Computed values

Task: estimate the PET-MAD-S 1.6 (machine-learned potential) result for AuCuSn2 (P-3m1) (uniaxial strain ∥ [1-100]: -1.5%).
Answer: strain energy E_s 0.885 meV/atom and longitudinal stress in uniaxial tension (+) or compression (−) -0.887 GPa

Task: estimate the HSE06@PBE result for a 2D sheet of MgS2Sn (uniaxial Δa/a_0 = +1%, with a the shortest lattice vector) (remark: doubtful).
Answer: IP 6.61 eV

Q: What does revPBE+D3 give for AlN (uniaxial strain ∥ [11-20]: -1.5%) (remark: doubtful: it includes the strain energy of another functional's geometry)?
A: The strain energy E_s is -1.415 meV/atom.

Q: What does PBEsol give for Ge2Ni3PtSi2 (Pm) ((001)-plane biaxial strain: +4.5%, cell clamped out of plane)?
A: The density of states N(E) averaged over approximately E_F ± 0.2 eV is 0.320 states/eV per atom, the strain energy E_s is 57.49 meV/atom and the mean biaxial stress (tension positive) is 13.84 GPa.